Simulation summary

Calculations on Cs2CdPbO4 (cesium cadmium lead oxide) (P2/m) with MACE-MPA-0 (machine-learned potential) yield a Debye characteristic temperature from elastic data of 254.9 K.
With DFT-PBEsol, we obtain for the Ba-Ag-Pd-Zn compound BaAgPdZn2 (F222) a Debye characteristic temperature from elastic data of 161.5 K.
Calculations on Pt2GaSi (P21/m) with DFT-PBEsol yield a Debye characteristic temperature from elastic data of 306.5 K.
With DFT-PBEsol, we obtain for the Au-Cu compound Au3Cu2 (Fmmm) a Debye characteristic temperature from elastic data of 198.8 K.
With MEAM (force field), we obtain for the Ti-Ni-Al compound TiNi3Al6 (Amm2) a Debye characteristic temperature from elastic data of 463.5 K.
Calculations on CdSe3Sn5Te3 (P1) with PET-MAD-S 1.6 (machine-learned potential) yield a Debye characteristic temperature from elastic data of 169.1 K.
Calculations on the Sr-Pd-Sn compound Sr2Pd6Sn (C2/m) with DFT-r2SCAN yield a Debye characteristic temperature from elastic data of 237.7 K.
Calculations on AuInSTe (Cm) with DFT-PBEsol yield a Debye characteristic temperature from elastic data of 119.1 K.
With PET-OMAD-S (machine-learned potential), we obtain for the Pd-Au-In-Sn compound PdAu2In3Sn (P-1) a Debye characteristic temperature from elastic data of 157.1 K.
Calculations on B3C5Ce4 (Pmm2) with SevenNet-0 (machine-learned potential) yield a Debye characteristic temperature from elastic data of 400.5 K.
Calculations on NbWMo2C2 (niobium tungsten molybdenum carbide) (P21) with DFT-PBEsol yield a Debye characteristic temperature from elastic data of 553.2 K.
Calculations on Y2TaNbO8 (C2) with SevenNet-0 (machine-learned potential) yield a Debye characteristic temperature from elastic data of 435.1 K.